Computed values

Compound; Symmetry; Case; Functional; Remark; ⁴⁵Sc principal hyperfine coupling constant (smallest in magnitude) [MHz]; Eigenvalue of the hyperfine matrix A(⁴⁵Sc) with the middle absolute value [MHz]; ⁴⁵Sc A-tensor principal component of largest magnitude [MHz]; ⁴⁵Sc hyperfine A_iso (core-polarization term) [MHz]
wurtzite AlN; P63mc; Sc on Al's site next to a vacancy of N, charge -1, spin 1, about Cs symmetry, nucleus: Sc with 3 N at 2.11 to 2.16 Å, part of the defect and with the most spin; HSE06; "transition-metal guests' couplings missed their lab check; the orbital term is left out, and may be large"; 0.62; 9.05; 21.5; -38.9